Simulation summary

[PBEsol on HSE06 geometries] h-boron nitride (space group P63/mmc, #194), complex formed by antisite B on the N sublattice and Be at the B position, at the measured lattice, charge 0, spin 1/2, about Cs symmetry, nucleus: B with 2 B at 1.59 Å, part of the defect and with the most spin: a_iso(¹¹B) = 70.2 MHz, ¹¹B anisotropic hyperfine constant b (A∥ = a + 2b) = 30.5 MHz, e²qQ/h for ¹¹B = -5.94 MHz, site spin magnetisation (Voronoi-cell integration) = 0.500 electrons